We ran DFT (PBEsol) on Ba1 Hf1 O6 Pb1 Zr1 (Pmmm, #47) (remark: doubtful: the cell and its end members may not have kept one structure) and found that its energy relative to the composition-weighted average of Ba2HfZrO6 and Pb2HfZrO6 in their P4/mmm forms is 0.355 meV atom⁻¹.